First-principles data

We ran r2SCAN on Rb substituting for K in KPbF2Br [C2/c] (1 in 6) and found that its substitution energy E_sub is 0.09 eV.
We ran HSE06 on intermetallic HfTiNbSn [P4mm] (remark: doubtful: it includes the strain energy of another functional's geometry) and found that its formation energy is -0.29 eV/atom.
We ran HSE03 on MgZn2Se3 [I-4m2] and found that its calculated minimum direct band gap is 2.500 eV and its directional harmonic mean hole mass ⟨1/mh*⟩⁻¹ is 0.363 m0.
When In3Se4 [R-3m] is calculated with optB86b-vdW (remark: doubtful: it includes the strain energy of another functional's geometry), the formation energy is -0.50 eV/atom.
When the palladium germanide Pd3Ge4 [C2/m] is calculated with PBEsol, the cell volume per atom is 17.1 Å³ per atom.
We ran optB88-vdW on the (110) surface of Sc3VRu4 [P4/mmm] (10.9 Å film) and found that its density of electronic states g(E) within roughly 0.2 eV on either side of the Fermi level is 0.653 states/eV per atom.
We ran HSE06 on Ba3SrMg2Si4O14 [Cm] and found that its cell volume per atom is 14.9 Å³ per atom.
When B substituting for C (next to 6 V) in VTaCSi [P-3m1] (1 in 8) is calculated with PBEsol, the density of electronic states g(E) within roughly 0.4 eV on either side of the Fermi level is 0.440 states/eV per atom.